Cu2IrHf3 in P-3m1 | r2SCAN meta-GGA | Bader partial charge averaged over Hf sites: 1.51 e | Bader partial charge averaged over Ir sites: -2.53 e | Bader partial charge averaged over Cu sites: -1.00 e
C3H4ON2S in P-1 | r2SCAN+rVV10 | energy above the ground-state hull: 120 meV per atom | cohesive energy: 4.66 eV/atom | theoretical density: 1.77 g/cc
CdMg2Se3 in Cc | r2SCAN+rVV10 | electron density-of-states effective mass: 0.20 m_0 | 300 K effective density of conduction-band states NC: 2.2e+18 cm⁻³ | energy of the next conduction band above the lowest one: 1.39 eV | effective mass of a hole (m*h): 1.2 m_0 | valence band DOS mass: 3.0 m_0 | VB effective density of states at 300 K: 1.3e+20 cm⁻³
AgWCl6 in P-1 | r2SCAN+U+rVV10 | electron effective mass at 10° from the b axis: 0.70 m_0 | electron eff. mass (8° off the (100) normal): 1.3 m_0 | electron effective mass at 21° from the normal to the ab plane: 1.9 m_0
wolframite-type WFeO4 | r2SCAN+U | Bader partial charge averaged over Fe sites: 1.57 e | Bader partial charge averaged over W sites: 3.17 e | Bader partial charge averaged over O sites: -1.18 e
V5MgO10 in P1 | r2SCAN+U | average electron effective mass: 4.20 m_0
BiPdRh in P4/nmm | r2SCAN meta-GGA | Bader partial charge averaged over Rh sites: -0.28 e | Bader partial charge averaged over Pd sites: -0.24 e | Bader partial charge averaged over Bi sites: 0.52 e
AlHf4GeN2 in P-6m2 | r2SCAN meta-GGA | real part of the dielectric constant at a wavelength of 633 nm: 0.18 | imaginary dielectric function ε2(633 nm): 17
Sc3Zr3In in P63/m | r2SCAN meta-GGA | volume per atom: 23.5 Å^3/atom
MgNa2F4 in Pbam | r2SCAN meta-GGA | r²SCAN energy gap without spin-orbit interaction: 7.45 eV
SnBiSbO6 in P312 | r2SCAN meta-GGA | size of the O NMR quadrupolar coupling CQ: 5.79 MHz | highest-frequency O NQR line: 1.67 MHz
Rb2H7P3O9 in P-1 | r2SCAN meta-GGA | electron density-of-states effective mass: 2.2 m_0 | 300 K effective density of conduction-band states NC: 8.1e+19 cm⁻³ | energy of the next conduction band above the lowest one: 0.18 eV | effective mass of a hole (m*h): 23 m_0 | valence band DOS mass: 15 m_0 | VB effective density of states at 300 K: 1.5e+21 cm⁻³
GaCo4Ti5 in P4/mmm | r2SCAN meta-GGA | 4p orbital population per Ga atom (occupied states): 2.5 | occupied Ga 4p band centre relative to EF: -3.24 eV
UNbO5 in P2221 | r2SCAN+U | a-axis hole mass mh,a: 26 m_0 | hole effective mass along [001]: 35 m_0
In4Rh4Y3 in Immm | r2SCAN meta-GGA | unscreened intraband plasma energy: 3.27 eV | minimum unscreened plasma energy over polarizations: 2.68 eV | lowest plasmon energy: 12.46 eV | −Re(ε)/Im(ε) at a wavelength of 633 nm: 0.21 | absorptance averaged over the solar spectrum in the opaque limit: 37 % | visible light transmittance of a 10 nm film: 23 %
Al3Ga2Ba3 in P63/mmc | r2SCAN meta-GGA | C11: 72.7 GPa | C12: 16.4 GPa | C13: 27.8 GPa | C33: 58.1 GPa | C44: 23.8 GPa
Zr2FeNaF11 in C2/m | r2SCAN+U shifted to the HSE06 gap | absorption threshold for vertical transitions at α = 1 μm⁻¹: 4.93 eV | computed absorption onset energy minus bandgap: 1.13 eV | absorption threshold for vertical transitions at α = 10 μm⁻¹: 8.11 eV | optical absorption coefficient for vertical transitions at a wavelength of 589 nm: 0.00 per μm | ideal solar cell efficiency for a 0.5 μm thick absorber with direct absorption only: 0.0 %
BeCsF3 in Pnma | r2SCAN meta-GGA | 5p orbital population per Cs atom (occupied states): 5.9 | barycentre of the filled part of the Cs 5p band referenced to the valence band edge Ev: -4.14 eV | 2p orbital population per F atom (occupied states): 5.7 | barycentre of the filled part of the F 2p band referenced to the valence band edge Ev: -1.35 eV
RuMg8 in I4/mmm, 99Ru Mössbauer spectrum | r2SCAN meta-GGA | Ru Mössbauer isomer shift with respect to ruthenium metal: -0.57 mm/s | Ru quadrupole coupling constant: -0.03 mm/s | principal EFG component Vzz at the Ru site: -0.36 ×10²¹ V/m² | ηQ(Ru): 0.00
MnInSn2Se5 in Cmc21 | HSE06 hybrid DFT | computed VBM–CBM gap: 0.00 eV
AgMg2Y2 in I4/mmm | r2SCAN meta-GGA | absorptive part of the interband relative permittivity at 0.5 eV: 56 | absorptive part of the interband relative permittivity at 0.75 eV: 48 | absorptive part of the interband relative permittivity at 1 eV: 40 | absorptive part of the interband relative permittivity at 1.25 eV: 19 | absorptive part of the interband relative permittivity at 1.5 eV: 21 | absorptive part of the interband relative permittivity at 2 eV: 16
Li6NIBr2 in C2/m | r2SCAN meta-GGA | dNN(Li–N): 1.92 Å | dNN(Li–Br): 2.59 Å | dNN(Li–I): 2.77 Å
In5Hf2Mg in Pbam | r2SCAN meta-GGA | principal EFG component Vzz at the Mg site: 1.12 ×10²¹ V/m² | ηQ(Mg): 0.28 | size of the Mg NMR quadrupolar coupling CQ: 5.39 MHz | highest-frequency Mg NQR line: 1.59 MHz | principal EFG component Vzz at the Hf site: 1.04 ×10²¹ V/m² | ηQ(Hf): 0.49
Rh2ScNa3O6 in C2/m | r2SCAN meta-GGA | electron density-of-states effective mass: 3.0 m_0 | 300 K effective density of conduction-band states NC: 1.3e+20 cm⁻³ | energy of the next conduction band above the lowest one: 0.29 eV | effective mass of a hole (m*h): 8.3 m_0 | valence band DOS mass: 12 m_0 | VB effective density of states at 300 K: 9.9e+20 cm⁻³
InErRb2I6 in R-3 | HSE06 hybrid DFT (remark: 4f levels left out) | computed VBM–CBM gap: 3.23 eV
Y8Si11 in Imm2 | r2SCAN meta-GGA | bulk modulus K: 91 GPa
NpPbLi2Cl8 in P-1 | r2SCAN+U | principal EFG component Vzz at the Li site: 0.084 ×10²¹ V/m² | ηQ(Li): 0.18 | size of the Li NMR quadrupolar coupling CQ: 0.081 MHz | highest-frequency Li NQR line: 0.041 MHz | principal EFG component Vzz at the Pb site: -20.2 ×10²¹ V/m² | ηQ(Pb): 0.86
PdO2 in R-3m | r2SCAN+rVV10 | average electron effective mass: 0.88 m_0
PdIrTiHf in F-43m | r2SCAN meta-GGA (remark: elastically unstable) | C11: 176 GPa | C12: 199 GPa | C44: 42.8 GPa
CsYN4H8 in C2/c | r2SCAN meta-GGA | dNN(N–H): 1.02 Å | dNN(Y–N): 2.36 Å | dNN(Cs–N): 3.23 Å
Rh3MnLa2As4 in P-4m2 | r2SCAN meta-GGA | 4d orbital population per Rh atom (occupied states): 8.3 | occupied Rh 4d band centre relative to EF: -2.80 eV | 4s orbital population per As atom (occupied states): 1.5 | occupied As 4s band centre relative to EF: -11.76 eV | 4p orbital population per As atom (occupied states): 3.5 | occupied As 4p band centre relative to EF: -4.03 eV
ZnPdRhCa2 in Imm2 | r2SCAN meta-GGA | reflectivity (450 nm): 45 % | reflectivity (550 nm): 47 % | reflectivity (633 nm): 51 % | reflectivity (650 nm): 51 %